r²SCAN+rVV10 run on amorphous SiO₂ slab terminated with OH at an areal density of 4.1 nm⁻², etch step (*O)SiCl3 + Cl2(g) → *OCl + SiCl4(g) (Cl2 breaking the last Si-O back bond; once the site has reacted with 2 HCl), cleavage of the 1.61 Å bond of the Si initially coordinated by O at 1.61 Å and Cl at 2.01, 2.03 and 2.04 Å, cell area 1.45 nm² (remark: one patch of a glass that a learned potential made; one site of one small amorphous model; the surface is metastable, as it has a lower form) finished: zero-point contribution to the adsorption energy of the reactant = 0.02 eV, zero-point contribution to ΔE_rxn from separated reactants to separated products = -0.01 eV